Calculated properties

- thermal ALD of CuAl2 on Al-terminated θ-CuAl2(001) from [Cu(iPr-amd)]2, then Al(CH3)3, then H2, doses: 10 Pa for 2 s then 100 Pa for 10 s then 100 Pa for 10 s, with 5 s purges, iPr-amd: N,N'-diisopropylacetamidinate: a mean-field microkinetic model on rev-vdW-DF2 (worse than guessing on published processes) (remark: this model missed its lab check; the precursor already loosens a ligand as it lands; the model has no sink for the precursor's carbon, so any that stays limits growth; saturation is unsure, as dense layers rebuild the surface; no growth of CuAl2, with solid AlN favoured; that may be false, as this functional puts deposition too far uphill; not yet steady) net Cu growth per cycle at 300 °C 0.017 atoms/nm²